We ran HSE06 ΔSCF on r2SCAN+rVV10 geometries on a C atom (in a molecule with no bond to the surface; bonded to N and 2 C; C-N 1.38 Å, C-C 1.40 to 1.41 Å) of intact adsorbed benzotriazole on amorphous SiO2 with 4.1 Si-CH3 per nm² (coverage 0.69 per nm²) (remark: its lab check passed, but had no case like this; one small patch, and a learned potential made the glass) and found that its C 1s core ionization energy (relative to the vacuum level of the surface with no adsorbate, calibrated using one experimental peak) is 290.02 eV.

We ran ωB97X-D3(BJ) on an intermediate in the gas-phase ligand-exchange reaction RhCl(PF3)2 + Al(CH3)3 → Rh(CH3)(PF3)2 + Al(CH3)2Cl (singlet, with both the reactant and the product bonds) and found that its r_Rh–Cl (bond cleaved in the reaction) is 2.40 Å, its bond order (Mayer) of the Rh–Cl bond broken on going from reactants to products is 0.56, its r_Al–C (bond cleaved in the reaction) is 2.22 Å, its bond order (Mayer) of the Al–C bond broken on going from reactants to products is 0.44, its Rh–C separation for the bond created by the reaction is 2.19 Å and its Mayer bond index of the Rh-C bond that the reaction creates is 0.63.

When layered hexagonal Al0.83Sc0.17N (held flat) where O fills 12.5% of the anion sites and compensating vacancies fill 4.17% of the cation sites (fully relaxed, single Al38Sc8N42O6 SQS) is calculated with r2SCAN+rVV10, the Al effective coordination number is 4.6, the average length of bonds to Al is 1.947 Å, the Sc effective coordination number is 4.9, the average length of bonds to Sc is 2.089 Å, the N effective coordination number is 4.5 and the average length of bonds to N is 1.970 Å.

When Ca-doped polar orthorhombic ZrO2 (Pca2₁) with Ca on 3.12% of cation sites and charge-compensating vacancies on 1.56% of O sites (coherently strained (001) film, +1% biaxial, disorder represented by one Zr31CaO63 quasirandom cell, single ferroelectric domain, 1-axis long, 3-axis parallel to the fluorite-referenced polarization) is calculated with r2SCAN+rVV10 (remark: not checked against measurements), the d33,f (clamped film, out-of-plane) is -5.04 pm/V.

When ZrBr4 bound to hydroxylated α-Al2O3(0001), areal density of bridging OH 15.3/nm² (not dissociated, surface concentration 0.73E14 cm-2) is calculated with r2SCAN+rVV10, the net Bader charge of the adsorbate is -0.10 e and the vacuum level shift upon adsorption is 2.05 eV.

When the band of the antisymmetric deformation of SiH3 bonded to Ge (2 modes per cell) at the reacting site after the step SiH3CH3(g) → SiH3* + CH3* (at neighbouring atoms of two dimers in one row (bare Ge and bare Ge)) on otherwise H-terminated Si(001)-2×1 (cell area 2.4 nm²) is calculated with r2SCAN+rVV10 (remark: not checked against measurements; this method's intensities are noisy on Si and Ge, and weak ones by twofold or more; the product may have lower forms), the infrared intensity I_⊥ (per cell, field perpendicular to the surface plane) is 5.0 km/mol.

When the loss of AsH3 from SnF4(AsH3) to give SnF4 in the gas phase is calculated with r2SCAN-D4//ωB97X-D3(BJ) (remark: not checked against measurements), the BDE at 0 K is 0.48 eV.

When the reaction Ti(CH3)2(Cp)* → Ti(CH3)2* + (Cp)* on Si-terminated C54-TiSi2(111) is calculated with optB88-vdW//rev-vdW-DF2 (remark: this method puts whole depositions too far uphill; the surface itself rearranges), the surface reaction energy ΔE, each adsorbate in its own cell is 0.35 eV.

When the gas-phase reaction InCl2Br → InCl2 + Br is calculated with ωB97M(2)//PBE0-D3(BJ) (remark: not checked against measurements), the bond dissociation enthalpy at 298 K is 313.2 kJ mol⁻¹.

We ran optB88-vdW//rev-vdW-DF2 on CH2N* -> CH2* + N* on γ-TiAl(110) with Al termination (remark: not checked against measurements) and found that its surface reaction energy ΔE, each adsorbate in its own cell is -1.06 eV.

When the reaction Rh(CH2CHCH2)* + O* → Rh(CH2CHCH)* + OH* on the Rh(111) surface is calculated with optB88-vdW//rev-vdW-DF2 (remark: the same calculation in rev-vdW-DF2 missed its lab check), the reaction barrier referenced to the separately adsorbed reactants is 1.40 eV.

We ran ωB97M-V//ωB97X-D3(BJ) on the fragmentation of gaseous ZrOI2⁺ to ZrOI⁺ and a neutral I atom (remark: not checked against measurements; includes a large, rough spin-orbit shift) and found that its D(0 K) is 1.43 eV.

We ran scalar-relativistic CCSD(T) on an isolated Cl⁰–Ta⁰ atom pair (head-on impact, CM-frame energies, lowest electronic state obtained) (remark: not checked against measurements; lacks spin-orbit coupling, which matters here) and found that its minimum interatomic separation R_min in a collision at 10 eV is 1.524 Å, its minimum interatomic separation R_min in a collision at 30 eV is 1.326 Å and its minimum interatomic separation R_min in a collision at 100 eV is 1.061 Å.

When the gas-phase dissociation Ru(dmae)2 → Ru(dmae) + dmae (dmae: 2-dimethylaminoethoxo) is calculated with PBE0-D3(BJ)//ωB97X-D3(BJ) (remark: not checked against measurements; a ground state's spin is unsure), the BDE at 0 K is 4.99 eV.

We ran r2SCAN ΔSCF on r2SCAN+rVV10 geometries on a Cl atom (in Cl3Hf; bonded to Hf) of the adsorbed product of the step HfCl4 → HfCl3* + Cl* on bare Mo(110) (coverage 0.89 per nm²) (remark: its lab check passed, but had no case like this; the product may have lower forms; a charge-transfer final state, so the main line may lie higher) and found that its Fermi-referenced Cl 2p3/2 XPS binding energy calibrated to a single measured peak is 198.83 eV.

When an O atom (bonded to 4 Zn; 2.58 Å from the defect) at an O vacancy holding one H (charge +1; as H on metal; the missing O was bonded to 1 Ga and 2 Zn; nearest metals Zn at 1.9 Å, Zn at 2.1 Å, Ga at 2.1 Å, Zn at 2.8 Å and In at 3.3 Å) in amorphous InGaZnO4 is calculated with HSE06 on r2SCAN geometries (remark: such values missed their lab check; a learned potential made the glass; includes a lasting rearrangement of the glass), the ¹⁷O quadrupolar coupling constant C_Q is -1.96 MHz.

When the gas-phase bond fission of WClBr2 yielding WClBr + Br is calculated with ωB97M-V//ωB97X-D3(BJ) (remark: not checked against measurements; a ground state's spin is unsure), the BDE at 0 K is 3.73 eV.

We ran optB88-vdW//rev-vdW-DF2 on SiH3N(C(CH3)(NCH3))(CH3)* → Me-amd* + SiH3* on the Ni/Si-terminated NiSi(111) surface (Me-amd: N,N'-dimethylacetamidinate) (remark: the same calculation in rev-vdW-DF2 missed its lab check; it probably has a faster way to split) and found that its forward activation barrier from the adsorbed reactant is 0.65 eV and its energy of the activated complex relative to the reactant in the gas phase is -1.64 eV.

When a free-standing [100] nanowire (d = 1.56 nm) of Au (space group Fm-3m) (45 atoms in one repeat length) is calculated with PBEsol on rescaled r2SCAN geometries, the density of states at the Fermi level is 0.255 states/(eV atom).

We ran PBEsol ΔSCF on HSE06 geometries on an O atom (bonded to 2 Si at 1.63 to 1.65 Å with an angle of 131°; 3.0 Å from the defect's centre; 0.9 Å into the amorphous SiO2 from the interface at the Si face (0001) of 4H-SiC) at a regular C-C bond with added H (charge -1; 0.5 Å into the 4H-SiC from the interface at the Si face (0001) of 4H-SiC) in a stack of SiO2 on the polar faces of 4H-SiC (model 4) (remark: atoms' shifts narrowly missed their lab check; one small model of the interface; the named bond stays whole, and another breaks) and found that its E_B(O 1s, with defect) − E_B(O 1s, same atom without defect) is -0.38 eV, its initial-state part of the defect-induced O 1s BE shift (same atom, with vs. without the defect) is -0.40 eV and its O 1s ΔBE, final-state part (with defect minus without, same atom) is 0.02 eV.

When the reaction SiIOC(CH3)(CHC(CH3)(O))* → SiOC(CH3)(CHC(CH3)(O))* + I* on Si-terminated CoSi2(111) is calculated with rev-vdW-DF2, the r(Si···I) of the scissile bond in the transition structure is 2.98 Å, the magnitude of the TS imaginary frequency with the slab atoms held fixed is 43 cm⁻¹, the net Bader charge on the adsorbate in the activated complex is -1.32 e and the ΔE_ZPE‡ for the forward reaction is -0.01 eV.

We ran r²SCAN on a Zn atom (bonded to 4 O at 1.89 to 2.02 Å) in amorphous InGaZnO_x (In/Ga/Zn molar ratio 4/2/3) (pristine structure from quench run 4) (remark: such values missed their lab check; a learned potential made the glass) and found that its ⁶⁷Zn C_Q is -19.4 MHz and its asymmetry parameter η of the electric field gradient tensor is 0.23.

We ran r²SCAN on Al on Ti's site paired with one Ti vacancy in Al3Ti (space group I4/mmm) (D022 structure) (remark: not checked against measurements) and found that its in-plane migration volume ΔV_m (basal plane) is 5.7 Å^3, its harmonic TST attempt frequency (Vineyard) for basal-plane hops is 110 THz and its absolute value of the imaginary vibrational frequency at the transition state for diffusion within the basal plane is 4.1 THz.

We ran rev-vdW-DF2 on the CO adlayer on the Mo/N-terminated β-Mo2N(001) surface (surface cell area 1.08 nm²) (remark: a forced packing, past saturation) and found that its work function at a coverage of 15.7 per nm² is 6.42 eV and its average Bader charge per adsorbate at a coverage of 15.7 nm⁻² is -0.51 e.